{"compound": "ordered Mg0.5Cd0.5Te", "space_group": "P3m1", "system": "(11-20) face, 9.2 Å slab", "method": "DFT (LDA)", "VBM depth below vacuum [eV]": 5.84}
{"compound": "Au5CuSn6", "space_group": "P-3m1", "system": "(10-10) face, 11.4 Å slab", "method": "optB88-vdW", "remark": "doubtful: it includes the strain energy of another functional's geometry", "surface energy per unit area [J/m^2]": 0.87}
{"compound": "Mg2Mn3O8", "space_group": "C2/m", "method": "DFT-PBEsol", "theoretical energy gap [eV]": 0.71}
{"compound": "Ta3Ge4Si2", "space_group": "C2", "system": "(001) surface, 13.4 Å film", "method": "PET-OMat-S (machine-learned potential)", "surface energy per unit area [J/m^2]": 1.75}
{"compound": "NbSe4W", "space_group": "P-6m2", "system": "Bi substitutional on Se (Bi_Se) (next to 3 Nb), x_Bi = 6.25%", "method": "DFT (LDA)", "electronic DOS in a window of about ±0.4 eV centered on the Fermi energy [states/eV per atom]": 0.357}
{"compound": "GePt6Si2", "space_group": "P-6", "method": "SCAN", "electronic DOS in a window of about ±0.4 eV centered on the Fermi energy [states/eV per atom]": 0.215}
{"compound": "ordered PtSe0.25S1.75", "space_group": "P3m1", "method": "PBE+D3(BJ)", "remark": "doubtful: it relaxed to a cell whose proportions differ from the given one's by over 8%; without LO-TO splitting", "top zone-centre optical mode [cm^-1]": 351}
{"compound": "C3Nb2Ta", "space_group": "I4/mmm", "system": "(001) face, 20.2 Å slab", "method": "DFT (LDA)", "work function [eV]": 4.05}
{"compound": "rhombohedral Al4C3", "space_group": "R-3m", "system": "(11-20) face, 6.7 Å slab", "method": "DFT-PBEsol", "remark": "doubtful: it includes the strain energy of another functional's geometry", "surface energy per unit area [J/m^2]": 1.94}
{"compound": "Ga3Ta2", "space_group": "P4/m", "method": "DFT-r2SCAN", "remark": "doubtful: it includes the strain energy of another functional's geometry", "heat of formation [eV/atom]": -0.18}
{"compound": "InN4ScY2", "space_group": "P4mm", "system": "(110) face, 7.1 Å slab", "method": "PET-OMat-S (machine-learned potential)", "surface energy per unit area [J/m^2]": 0.86}
{"compound": "Al5Co", "system": "(001) thin film, approx. thickness: 13 Å, orientation: {111} (parent cubic basis), substitution: In for outermost Al", "method": "DFT-r2SCAN", "electronic DOS in a window of about ±0.2 eV centered on the Fermi energy [states/eV per atom]": 0.520}
{"compound": "As4CdGe2Mg", "space_group": "I-4", "method": "DFT-PBE", "heat of formation [eV/atom]": -0.18}
{"compound": "GaInMgO4", "space_group": "R3m", "system": "(11-20) face, 6.7 Å slab", "method": "DFT-PBE", "E_vac − E_CBM [eV]": 4.31}
{"compound": "Al6NbW", "space_group": "Cmmm", "system": "neutral Al-on-Nb antisite defect (Al_Nb), supercell size: 32 atoms", "method": "LAK", "electronic DOS in a window of about ±0.4 eV centered on the Fermi energy [states/eV per atom]": 0.301}
{"compound": "Si6Ta2Ti", "space_group": "C222", "system": "(001) face, 6.6 Å slab", "method": "vdW-DF2", "remark": "doubtful: it includes the strain energy of another functional's geometry", "surface energy per unit area [J/m^2]": 1.93}
{"compound": "GaAlN2", "space_group": "P3m1", "method": "HSE06@PBE", "theoretical minimum vertical band gap [eV]": 4.114}
{"compound": "bcc Ta", "system": "(111) face, 12.5 Å slab", "method": "MACE-MPA-0 (machine-learned potential)", "surface energy per unit area [J/m^2]": 2.66, "lab value": "Ta (Im-3m): mean surface energy 2.5 J/m² (solid-vapor, at the melting point)"}
{"compound": "As2Se3", "system": "I substituting for Se (site 1 of 3) in a sheet, 16.7% I", "method": "HSEsol", "remark": "doubtful", "theoretical largest E_g near the Fermi energy [eV]": 0.216, "total spin magnetic moment of the cell [μB]": 1}
{"compound": "β-AgMgSb", "space_group": "P4/nmm", "system": "(100) surface, 4.5 Å film", "method": "MACE-MPA-0 (machine-learned potential)", "surface energy per unit area [J/m^2]": 0.37}
{"compound": "SSeW", "space_group": "P-3m1", "system": "free-standing 2D crystal, 3 ML", "method": "LDA (VWN)", "orientationally averaged effective hole mass (harmonic average) [m0]": 0.680}
{"compound": "AgBi2BrS3", "space_group": "P2_1/m", "method": "DFT-PBEsol", "remark": "without LO-TO splitting", "top zone-centre optical mode [cm^-1]": 289}
{"compound": "Co3Cu", "space_group": "Pm-3m", "system": "(111) face, 6.1 Å slab", "method": "EAM (force field)", "surface energy per unit area [J/m^2]": 1.84}
{"compound": "C", "space_group": "Fd-3m", "system": "P at a substitutional site (P_C), site fraction 1/32", "method": "AM05", "remark": "doubtful", "total spin magnetic moment of the cell [μB]": 0.000, "maximum local spin moment [μB]": 0.000}
{"compound": "LuN2Y", "space_group": "P4/mmm", "system": "(110) face, 7.1 Å slab", "method": "WC", "remark": "doubtful: it includes the strain energy of another functional's geometry", "surface energy per unit area [J/m^2]": 1.17}
{"compound": "Al5Mo", "space_group": "P6_322", "system": "(10-10) face, 4.2 Å slab", "method": "PET-OMat-S (machine-learned potential)", "surface energy per unit area [J/m^2]": 1.83}
{"compound": "CoPtSi4", "space_group": "R-3m", "system": "Ga substitutional on Pt (Ga_Pt), x_Ga = 25%", "method": "DFT-PBE", "lattice parameter a [angstrom]": 3.877, "unit cell dimension c [angstrom]": 20.29, "average distance from the dopant site to its 8 nearest neighbors [angstrom]": 2.571, "per-atom volume change ΔV/V_0 [%]": 1.114}
{"compound": "ordered SnS0.5Se1.5", "space_group": "P2_1/m", "system": "free-standing 2D crystal, 1L", "method": "PBE+D3(BJ)", "theoretical energy gap [eV]": 0.77}
{"compound": "CdTi", "space_group": "P4/nmm", "system": "Pb substitutional on Cd (Pb_Cd), x_Pb = 25%", "method": "DFT-PBE", "electronic DOS in a window of about ±0.4 eV centered on the Fermi energy [states/eV per atom]": 0.719}
{"compound": "ScAgS2", "space_group": "R3m", "system": "(11-20) surface, 7.4 Å film", "method": "RPBE", "remark": "doubtful: it includes the strain energy of another functional's geometry", "surface energy per unit area [J/m^2]": 0.31}
{"compound": "CuNiSeTe", "space_group": "R3m", "system": "(11-20) face, 5.5 Å slab", "method": "BLYP", "work function [eV]": 3.95}
{"compound": "Au2Nb3", "system": "(001) thin film, around 8 angstroms thick, outermost gold swapped out for cadmium", "method": "DFT-PBEsol", "theoretical energy gap [eV]": 0.00}